{"compound": "tetragonal RhSi (rhodium silicide)", "space_group": "P4/mmm, tetragonal", "method": "DFT-r2SCAN", "crystallographic density D_x [g/cc]": 8.48, "cohesive energy [eV per atom]": 5.58, "N(E_F) [per eV per atom]": 0.58, "observed": "RhSi (B20, P213): density = 8.5 g/cm³ (X-ray density)"}
{"compound": "kaolinite Al2Si2O5(OH)4", "method": "r2SCAN+D4", "crystallographic density D_x [g/cc]": 2.64, "decomposition energy (negative if stable) [meV/atom]": 8, "observed": "density = 2.63 g/cm³ (kaolinite, from specific gravity)"}